Computed values

Formula  Symmetry  System  Functional  Remark  Result
orthorhombic silicon disulfide  Ibam, #72  substitutional Ir on the Si site (IrSi), 1 in every 16 substituted  HSE06 hybrid DFT  -  calculated gap between filled and empty levels 1.464 eV; net spin moment of the cell 1 μB; largest spin moment on one atom 0.505 μB
ordered Si0.5Ge0.5  R3, #146  neutral missing Ge atom (VGe) (next to 4 Si), 32-atom host supercell  HSE06 hybrid DFT  -  calculated gap between filled and empty levels 0.000 eV
intermetallic Mn2CoAl  F-43m, #216  substitutional Nb on the Co site (NbCo), 1 in every 8 substituted  r2SCAN+rVV10  doubtful  calculated gap between filled and empty levels 0.000 eV
Ni2B2ClF9  P1, #1  widely separated impurity pair  rVV10  not the ground state  calculated gap between filled and empty levels 0.842 eV
ordered CdS0.375Se0.625  P3m1, #156  substitutional Sb on the Se site (SbSe) (site 2 of 5), 1 in every 15 substituted  DD-PBE0  -  calculated gap between filled and empty levels 0.000 eV
CaO2  C2/c  Y substituting for Ca, 25% Y  BLYP  -  calculated gap between filled and empty levels 0.000 eV
Ge4Si7C  R3, #146  neutral missing Si atom (VSi) (site 2 of 5), 24-atom host supercell  rev-vdW-DF2  doubtful: the moment doesn't fit the electron count, so bands are partly filled on this k-mesh  calculated gap between filled and empty levels 0.000 eV
wurtzite InN  P63mc  Mn substituting for In, 6.25% Mn  HSE06 hybrid DFT  -  calculated gap between filled and empty levels 0.489 eV; net spin moment of the cell 4 μB; largest spin moment on one atom 3.588 μB
Li11PbNb4O16  P2  -  HISS  -  calculated gap between filled and empty levels 2.676 eV; largest spin moment on one atom 0.539 μB
ordered InSe0.75S0.25  Pmm2, #25  substitutional Sn on the In site (SnIn) (site 4 of 4), 1 in every 16 substituted  HSE06+D3(BJ)  -  calculated gap between filled and empty levels 0.000 eV
In3Ga3As4Sb2  Pmm2, #25  substitutional Si on the Sb site (SiSb) (next to 4 In), 1 in every 4 substituted  HSE06 hybrid DFT  -  calculated gap between filled and empty levels 0.000 eV
ordered W0.75Mo0.25S1.25Te0.75  Cm, #8  neutral Mo-on-Te antisite defect (MoTe) (site 3 of 3), 24-atom host supercell  r2SCAN+D3(BJ)  -  calculated gap between filled and empty levels 0.121 eV
Na3Sr3La3O2F16  P1, #1  widely separated impurity pair  HISS  -  calculated gap between filled and empty levels 4.849 eV; net spin moment of the cell 2 μB; largest spin moment on one atom 0.920 μB
In7P2As2Sb3  P1, #1  neutral missing In atom (VIn) (site 1 of 7), 28-atom host supercell  HSE06 hybrid DFT  -  calculated gap between filled and empty levels 0.000 eV
HfTiO4  P-421m  N substituting for O (next to 2 Hf and 1 Ti), 1 in 16  B3LYP  -  calculated gap between filled and empty levels 2.469 eV; net spin moment of the cell 1 μB; largest spin moment on one atom 0.541 μB
sillimanite (Al2SiO5)  Pnma, #62  substitutional As on the O site (AsO) (next to 1 Si), 1 in every 20 substituted  RS-DDH  -  calculated gap between filled and empty levels 3.168 eV; net spin moment of the cell 1 μB; largest spin moment on one atom 0.353 μB